DFT results

When Ag2La (No. 74) (relaxed using the r2SCAN functional, a the shortest axis and c the longest) is calculated with r²SCAN + Boltzmann transport with a constant mean free path (remark: this method missed its lab check; a component's sign depends on the scattering that is assumed; the bands' parts of the mean Hall coefficient nearly cancel, so unequal scattering could change even its sign), the ordinary low-field Hall coefficient R_H for B ∥ a at 295 K (negative for electrons) is -2.76 ×10⁻¹⁰ m³/C, the ordinary R_H (B ∥ b, B → 0, 295 K) is 0.605 ×10⁻¹⁰ m³/C, the low-field ordinary Hall coefficient R_H at 295 K for B ∥ c is 0.076 ×10⁻¹⁰ m³/C and the 295 K ordinary Hall coeff. (low field, avg. over directions, − for electrons, + for holes) is -0.692 ×10⁻¹⁰ m³/C.
When nickeline (nickel arsenide) (No. 194) (relaxed using the r2SCAN functional) is calculated with LAK + Boltzmann transport with a constant relaxation time (remark: the same calculation in r2SCAN missed its lab check on Hall coefficients for a constant mean free path; the lattice has imaginary phonons at 295 K in one or more functionals; the mean Hall coefficient's sign depends on the scattering that is assumed), the ordinary low-field Hall coefficient R_H for B ∥ a at 295 K (negative for electrons) is 0.873 ×10⁻¹⁰ m³/C, the low-field ordinary Hall coefficient R_H at 295 K for B ∥ c is -0.451 ×10⁻¹⁰ m³/C and the 295 K ordinary Hall coeff. (low field, avg. over directions, − for electrons, + for holes) is 0.432 ×10⁻¹⁰ m³/C.
When PdYSi (No. 59) (r2SCAN cell and atomic positions, with b > c > a) is calculated with r²SCAN with spin–orbit coupling + Boltzmann transport with a constant mean free path (remark: the same calculation in r2SCAN missed its lab check; a component's sign depends on the scattering that is assumed; so anisotropic that a polycrystal's value can lie far from the mean), the ordinary low-field Hall coefficient R_H for B ∥ a at 295 K (negative for electrons) is -0.957 ×10⁻¹⁰ m³/C, the ordinary R_H (B ∥ b, B → 0, 295 K) is 9.17 ×10⁻¹⁰ m³/C, the low-field ordinary Hall coefficient R_H at 295 K for B ∥ c is 3.87 ×10⁻¹⁰ m³/C and the 295 K ordinary Hall coeff. (low field, avg. over directions, − for electrons, + for holes) is 4.03 ×10⁻¹⁰ m³/C.
We ran PBEsol + Boltzmann transport with a constant mean free path on Ni13Lu4C4 (No. 65) (relaxed using the r2SCAN functional, c the shortest axis and b the longest) (remark: the same calculation in r2SCAN missed its lab check; a component's sign depends on the scattering that is assumed) and found that its ordinary low-field Hall coefficient R_H for B ∥ a at 295 K (negative for electrons) is -2.86 ×10⁻¹⁰ m³/C, its ordinary R_H (B ∥ b, B → 0, 295 K) is 4.88 ×10⁻¹⁰ m³/C, its low-field ordinary Hall coefficient R_H at 295 K for B ∥ c is 0.614 ×10⁻¹⁰ m³/C and its 295 K ordinary Hall coeff. (low field, avg. over directions, − for electrons, + for holes) is 0.877 ×10⁻¹⁰ m³/C.
When NiTiGe (No. 62) (structure optimized with r2SCAN, axes chosen so that c > a > b) is calculated with r²SCAN + Boltzmann transport with a constant mean free path (remark: this method missed its lab check; the bands' parts of the mean Hall coefficient nearly cancel, so unequal scattering could change even its sign; so anisotropic that a polycrystal's value can lie far from the mean), the ordinary low-field Hall coefficient R_H for B ∥ a at 295 K (negative for electrons) is -149 ×10⁻¹⁰ m³/C, the ordinary R_H (B ∥ b, B → 0, 295 K) is 51.8 ×10⁻¹⁰ m³/C, the low-field ordinary Hall coefficient R_H at 295 K for B ∥ c is 68.8 ×10⁻¹⁰ m³/C and the 295 K ordinary Hall coeff. (low field, avg. over directions, − for electrons, + for holes) is -9.41 ×10⁻¹⁰ m³/C.
We ran r²SCAN + Boltzmann transport with a constant mean free path on Rh6ScP4 (No. 174) (relaxed using the r2SCAN functional) (remark: this method missed its lab check; so anisotropic that a polycrystal's value can lie far from the mean) and found that its ordinary low-field Hall coefficient R_H for B ∥ a at 295 K (negative for electrons) is -5.18 ×10⁻¹⁰ m³/C, its low-field ordinary Hall coefficient R_H at 295 K for B ∥ c is -1.79 ×10⁻¹⁰ m³/C and its 295 K ordinary Hall coeff. (low field, avg. over directions, − for electrons, + for holes) is -4.05 ×10⁻¹⁰ m³/C.
When In2Au2Sr (No. 62) (structure optimized with r2SCAN, axes chosen so that c > a > b) is calculated with PBEsol + Boltzmann transport with a constant relaxation time (remark: the same calculation in r2SCAN missed its lab check on Hall coefficients for a constant mean free path), the ordinary low-field Hall coefficient R_H for B ∥ a at 295 K (negative for electrons) is 1.75 ×10⁻¹⁰ m³/C, the ordinary R_H (B ∥ b, B → 0, 295 K) is 4.34 ×10⁻¹⁰ m³/C, the low-field ordinary Hall coefficient R_H at 295 K for B ∥ c is 3.21 ×10⁻¹⁰ m³/C and the 295 K ordinary Hall coeff. (low field, avg. over directions, − for electrons, + for holes) is 3.10 ×10⁻¹⁰ m³/C.
We ran r²SCAN + Boltzmann transport with electron-phonon scattering on In3Pd2 (No. 164) (remark: this method missed its lab check on Hall coefficients for a constant mean free path) and found that its ordinary low-field Hall coefficient R_H for B ∥ a at 295 K (negative for electrons) is 1.89 ×10⁻¹⁰ m³/C, its low-field ordinary Hall coefficient R_H at 295 K for B ∥ c is 3.58 ×10⁻¹⁰ m³/C, its 295 K ordinary Hall coeff. (low field, avg. over directions, − for electrons, + for holes) is 2.45 ×10⁻¹⁰ m³/C and its μ_Hall (295 K, e-ph scattering only, from direction-averaged quantities) is 28 cm² V⁻¹ s⁻¹.
When L21 AlNbRu2 (relaxed using the r2SCAN functional) is calculated with PBEsol + Boltzmann transport with a constant relaxation time (remark: the same calculation in r2SCAN missed its lab check on Hall coefficients for a constant mean free path; it has a gap, or nearly one, in some functional, so may be no metal), the weak-field ordinary Hall coefficient at 295 K is -19.0 ×10⁻¹⁰ m³/C.
We ran r²SCAN + Boltzmann transport with a constant relaxation time on PbY3C (No. 221) (relaxed using the r2SCAN functional) (remark: this method missed its lab check on Hall coefficients for a constant mean free path) and found that its weak-field ordinary Hall coefficient at 295 K is -9.14 ×10⁻¹⁰ m³/C.
When Mg3Pd (P63/mmc) (r2SCAN structure) is calculated with r²SCAN + Boltzmann transport with a constant mean free path (remark: this method missed its lab check; a component's sign depends on the scattering that is assumed; the bands' parts of the mean Hall coefficient nearly cancel, so unequal scattering could change even its sign), the ordinary low-field Hall coefficient R_H for B ∥ a at 295 K (negative for electrons) is -0.212 ×10⁻¹⁰ m³/C, the low-field ordinary Hall coefficient R_H at 295 K for B ∥ c is 0.646 ×10⁻¹⁰ m³/C and the 295 K ordinary Hall coeff. (low field, avg. over directions, − for electrons, + for holes) is 0.074 ×10⁻¹⁰ m³/C.
When CoTaB2 (No. 62) (structure optimized with r2SCAN, axes chosen so that c > a > b) is calculated with PBEsol + Boltzmann transport with a constant relaxation time (remark: the same calculation in r2SCAN missed its lab check on Hall coefficients for a constant mean free path; a component's sign depends on the scattering that is assumed), the ordinary low-field Hall coefficient R_H for B ∥ a at 295 K (negative for electrons) is 3.84 ×10⁻¹⁰ m³/C, the ordinary R_H (B ∥ b, B → 0, 295 K) is 1.66 ×10⁻¹⁰ m³/C, the low-field ordinary Hall coefficient R_H at 295 K for B ∥ c is -0.403 ×10⁻¹⁰ m³/C and the 295 K ordinary Hall coeff. (low field, avg. over directions, − for electrons, + for holes) is 1.70 ×10⁻¹⁰ m³/C.
We ran HSE06 + Boltzmann transport with a constant mean free path on AlMgSi (No. 62) (structure optimized with r2SCAN, axes chosen so that c > a > b) (remark: the same calculation in r2SCAN missed its lab check; a component's sign depends on the scattering that is assumed; so anisotropic that a polycrystal's value can lie far from the mean) and found that its ordinary low-field Hall coefficient R_H for B ∥ a at 295 K (negative for electrons) is -0.520 ×10⁻¹⁰ m³/C, its ordinary R_H (B ∥ b, B → 0, 295 K) is -2.65 ×10⁻¹⁰ m³/C, its low-field ordinary Hall coefficient R_H at 295 K for B ∥ c is -1.42 ×10⁻¹⁰ m³/C and its 295 K ordinary Hall coeff. (low field, avg. over directions, − for electrons, + for holes) is -1.53 ×10⁻¹⁰ m³/C.
When RhTaTe4 (No. 31) (relaxed using the r2SCAN functional, a the shortest axis and c the longest) is calculated with HSE06 + Boltzmann transport with a constant relaxation time (remark: the same calculation in r2SCAN missed its lab check on Hall coefficients for a constant mean free path; without dispersion, so weakly bound layers or chains may lie too far apart; its Fermi surface is small, so slight doping could change this greatly; this method found a gap on its coarse mesh, which may be false; so anisotropic that a polycrystal's value can lie far from the mean), the ordinary low-field Hall coefficient R_H for B ∥ a at 295 K (negative for electrons) is 701 ×10⁻¹⁰ m³/C, the ordinary R_H (B ∥ b, B → 0, 295 K) is 385 ×10⁻¹⁰ m³/C, the low-field ordinary Hall coefficient R_H at 295 K for B ∥ c is 43.0 ×10⁻¹⁰ m³/C and the 295 K ordinary Hall coeff. (low field, avg. over directions, − for electrons, + for holes) is 376 ×10⁻¹⁰ m³/C.
We ran HSE06 + Boltzmann transport with a constant mean free path on Be3Nb (No. 166) (relaxed using the r2SCAN functional) (remark: the same calculation in r2SCAN missed its lab check) and found that its ordinary low-field Hall coefficient R_H for B ∥ a at 295 K (negative for electrons) is -3.28 ×10⁻¹⁰ m³/C, its low-field ordinary Hall coefficient R_H at 295 K for B ∥ c is -3.25 ×10⁻¹⁰ m³/C and its 295 K ordinary Hall coeff. (low field, avg. over directions, − for electrons, + for holes) is -3.27 ×10⁻¹⁰ m³/C.
When Pb3Y (No. 221) (relaxed using the r2SCAN functional) is calculated with LAK + Boltzmann transport with a constant relaxation time (remark: the same calculation in r2SCAN missed its lab check on Hall coefficients for a constant mean free path), the weak-field ordinary Hall coefficient at 295 K is 0.430 ×10⁻¹⁰ m³/C.
We ran r²SCAN + Boltzmann transport with a constant mean free path on Sn2Y (No. 63) (relaxed using the r2SCAN functional, c the shortest axis and b the longest) (remark: this method missed its lab check; the mean Hall coefficient's sign depends on the scattering that is assumed; the bands' parts of the mean Hall coefficient nearly cancel, so unequal scattering could change even its sign) and found that its ordinary low-field Hall coefficient R_H for B ∥ a at 295 K (negative for electrons) is 0.514 ×10⁻¹⁰ m³/C, its ordinary R_H (B ∥ b, B → 0, 295 K) is 0.473 ×10⁻¹⁰ m³/C, its low-field ordinary Hall coefficient R_H at 295 K for B ∥ c is 0.606 ×10⁻¹⁰ m³/C and its 295 K ordinary Hall coeff. (low field, avg. over directions, − for electrons, + for holes) is 0.531 ×10⁻¹⁰ m³/C.
We ran r²SCAN + Boltzmann transport with a constant relaxation time on Sn6Ru4Y (No. 121) (relaxed using the r2SCAN functional) (remark: this method missed its lab check on Hall coefficients for a constant mean free path) and found that its ordinary low-field Hall coefficient R_H for B ∥ a at 295 K (negative for electrons) is 4.78 ×10⁻¹⁰ m³/C, its low-field ordinary Hall coefficient R_H at 295 K for B ∥ c is 14.6 ×10⁻¹⁰ m³/C and its 295 K ordinary Hall coeff. (low field, avg. over directions, − for electrons, + for holes) is 8.07 ×10⁻¹⁰ m³/C.
We ran PBEsol + Boltzmann transport with a constant mean free path on B2 PtSc (relaxed using the r2SCAN functional) (remark: the same calculation in r2SCAN missed its lab check; the lattice has imaginary phonons at 295 K in one or more functionals) and found that its weak-field ordinary Hall coefficient at 295 K is -0.500 ×10⁻¹⁰ m³/C.
When NaCl-type hafnium monocarbide (relaxed using the r2SCAN functional) is calculated with LAK + Boltzmann transport with a constant mean free path (remark: the same calculation in r2SCAN missed its lab check; the mean Hall coefficient's sign depends on the scattering that is assumed), the weak-field ordinary Hall coefficient at 295 K is -4.59 ×10⁻¹⁰ m³/C.
When Ga2NiLu (No. 63) (r2SCAN cell and atomic positions, with b > c > a) is calculated with r²SCAN + Boltzmann transport with a constant relaxation time (remark: this method missed its lab check on Hall coefficients for a constant mean free path), the ordinary low-field Hall coefficient R_H for B ∥ a at 295 K (negative for electrons) is 1.39 ×10⁻¹⁰ m³/C, the ordinary R_H (B ∥ b, B → 0, 295 K) is 5.08 ×10⁻¹⁰ m³/C, the low-field ordinary Hall coefficient R_H at 295 K for B ∥ c is 3.73 ×10⁻¹⁰ m³/C and the 295 K ordinary Hall coeff. (low field, avg. over directions, − for electrons, + for holes) is 3.40 ×10⁻¹⁰ m³/C.
When ZrCuGa (P63/mmc) (r2SCAN structure) is calculated with r²SCAN with spin–orbit coupling + Boltzmann transport with a constant mean free path (remark: the same calculation in r2SCAN missed its lab check; the lattice has imaginary phonons at 295 K in one or more functionals), the ordinary low-field Hall coefficient R_H for B ∥ a at 295 K (negative for electrons) is 0.615 ×10⁻¹⁰ m³/C, the low-field ordinary Hall coefficient R_H at 295 K for B ∥ c is 4.65 ×10⁻¹⁰ m³/C and the 295 K ordinary Hall coeff. (low field, avg. over directions, − for electrons, + for holes) is 1.96 ×10⁻¹⁰ m³/C.
When LaPd2Si2 (I4/mmm) (r2SCAN structure) is calculated with LAK + Boltzmann transport with a constant mean free path (remark: the same calculation in r2SCAN missed its lab check), the ordinary low-field Hall coefficient R_H for B ∥ a at 295 K (negative for electrons) is 1.57 ×10⁻¹⁰ m³/C, the low-field ordinary Hall coefficient R_H at 295 K for B ∥ c is -1.53 ×10⁻¹⁰ m³/C and the 295 K ordinary Hall coeff. (low field, avg. over directions, − for electrons, + for holes) is 0.541 ×10⁻¹⁰ m³/C.
We ran PBEsol + Boltzmann transport with a constant relaxation time on Ir4Ba3Ge16 (No. 139) (relaxed using the r2SCAN functional) (remark: the same calculation in r2SCAN missed its lab check on Hall coefficients for a constant mean free path; a component's sign depends on the scattering that is assumed) and found that its ordinary low-field Hall coefficient R_H for B ∥ a at 295 K (negative for electrons) is 4.81 ×10⁻¹⁰ m³/C, its low-field ordinary Hall coefficient R_H at 295 K for B ∥ c is 4.57 ×10⁻¹⁰ m³/C and its 295 K ordinary Hall coeff. (low field, avg. over directions, − for electrons, + for holes) is 4.73 ×10⁻¹⁰ m³/C.
We ran r²SCAN + Boltzmann transport with a constant relaxation time on Zr3Cu2Zn (Fd-3m) (r2SCAN structure) (remark: this method missed its lab check on Hall coefficients for a constant mean free path) and found that its weak-field ordinary Hall coefficient at 295 K is -0.999 ×10⁻¹⁰ m³/C.
When CdRuY4 (No. 216) (relaxed using the r2SCAN functional) is calculated with PBEsol + Boltzmann transport with a constant relaxation time (remark: the same calculation in r2SCAN missed its lab check on Hall coefficients for a constant mean free path), the weak-field ordinary Hall coefficient at 295 K is 4.80 ×10⁻¹⁰ m³/C.
When Ag3Pt (No. 221) is calculated with r²SCAN + Boltzmann transport with electron-phonon scattering (remark: this method missed its lab check on Hall coefficients for a constant mean free path), the weak-field ordinary Hall coefficient at 295 K is -0.827 ×10⁻¹⁰ m³/C and the phonon-limited Hall mobility μ_H at 295 K is 32 cm² V⁻¹ s⁻¹.
We ran r²SCAN + Boltzmann transport with a constant relaxation time on Nb5Sr2O9 (No. 123) (relaxed using the r2SCAN functional) (remark: this method missed its lab check on Hall coefficients for a constant mean free path; so anisotropic that a polycrystal's value can lie far from the mean) and found that its ordinary low-field Hall coefficient R_H for B ∥ a at 295 K (negative for electrons) is -6.61 ×10⁻¹⁰ m³/C, its low-field ordinary Hall coefficient R_H at 295 K for B ∥ c is -3.01 ×10⁻¹⁰ m³/C and its 295 K ordinary Hall coeff. (low field, avg. over directions, − for electrons, + for holes) is -5.41 ×10⁻¹⁰ m³/C.
We ran HSE06 + Boltzmann transport with a constant relaxation time on Pd2BaAs2 (No. 139) (relaxed using the r2SCAN functional) (remark: the same calculation in r2SCAN missed its lab check on Hall coefficients for a constant mean free path; a component's sign depends on the scattering that is assumed; so anisotropic that a polycrystal's value can lie far from the mean) and found that its ordinary low-field Hall coefficient R_H for B ∥ a at 295 K (negative for electrons) is 1.50 ×10⁻¹⁰ m³/C, its low-field ordinary Hall coefficient R_H at 295 K for B ∥ c is 1.62 ×10⁻¹⁰ m³/C and its 295 K ordinary Hall coeff. (low field, avg. over directions, − for electrons, + for holes) is 1.54 ×10⁻¹⁰ m³/C.
We ran r²SCAN + Boltzmann transport with a constant mean free path on MoAl5 (No. 167) (relaxed using the r2SCAN functional) (remark: this method missed its lab check) and found that its ordinary low-field Hall coefficient R_H for B ∥ a at 295 K (negative for electrons) is -3.77 ×10⁻¹⁰ m³/C, its low-field ordinary Hall coefficient R_H at 295 K for B ∥ c is -3.62 ×10⁻¹⁰ m³/C and its 295 K ordinary Hall coeff. (low field, avg. over directions, − for electrons, + for holes) is -3.72 ×10⁻¹⁰ m³/C.
When Zr5CuSb3 (P63/mcm) (r2SCAN structure) is calculated with LAK + Boltzmann transport with a constant relaxation time (remark: the same calculation in r2SCAN missed its lab check on Hall coefficients for a constant mean free path; so anisotropic that a polycrystal's value can lie far from the mean), the ordinary low-field Hall coefficient R_H for B ∥ a at 295 K (negative for electrons) is 5.26 ×10⁻¹⁰ m³/C, the low-field ordinary Hall coefficient R_H at 295 K for B ∥ c is -17.4 ×10⁻¹⁰ m³/C and the 295 K ordinary Hall coeff. (low field, avg. over directions, − for electrons, + for holes) is -2.30 ×10⁻¹⁰ m³/C.
When ScPdGe (P-62m) (r2SCAN structure) is calculated with r²SCAN with spin–orbit coupling + Boltzmann transport with a constant mean free path (remark: the same calculation in r2SCAN missed its lab check), the ordinary low-field Hall coefficient R_H for B ∥ a at 295 K (negative for electrons) is 0.563 ×10⁻¹⁰ m³/C, the low-field ordinary Hall coefficient R_H at 295 K for B ∥ c is 0.366 ×10⁻¹⁰ m³/C and the 295 K ordinary Hall coeff. (low field, avg. over directions, − for electrons, + for holes) is 0.497 ×10⁻¹⁰ m³/C.